Computed values

[rSCAN] cubic HfCu3 (Pm-3m), at the lattice parameters of VCu3: calculated band gap = 0.0 eV
[DD-PBE0] LuInO3 (Imma): calculated band gap = 3.7 eV
[LDA] rhombohedral Ni5Al2 (R-3m): calculated band gap = 0.0 eV
[HSE06] hexagonal ZnHf4InC2 (P-6m2): calculated band gap = 0.0 eV